Calculated properties

When KBeAs [P63/mmc] is calculated with r2SCAN+rVV10, the shear modulus is 35 GPa and the Young's modulus is 83 GPa.
We ran r2SCAN+rVV10 on NaLiAc2O2Te2 [Pccm] and found that its density is 6.62 g/cm³, its energy above competing phases is 36 meV/atom and its cohesive energy is 5.12 eV/atom.
When ThMg2Ni9 [R-3m] is calculated with DFT (r2SCAN), the bulk modulus is 151 GPa.
We ran r2SCAN+rVV10 on Mg5Sc10Zr2Te21Se3 [P3m1] (spin polarisation off) and found that its density is 4.81 g/cm³ and its cohesive energy is 4.32 eV/atom.